We ran HISS on oxygen vacancy near the a-SiO2/a-InGaZnO4 interface (model 2) (6.4 Å into the amorphous InGaZnO4 from interface 2) (remark: one site in one model; shallow levels aren't counted; includes a wider rearrangement of the stack; a lower structure may be missing) and found that its stable charge across the gap of amorphous InGaZnO4 is 2 e.
When oxygen vacancy (V_O) close to the interface between amorphous Al2O3 and amorphous InGaZnO4 (0.2 Å into the amorphous InGaZnO4 from interface 1) is calculated with r²SCAN (remark: one site in one model; shallow levels aren't counted; a lower structure may be missing), the stable charge across the gap of amorphous InGaZnO4 is 2 e.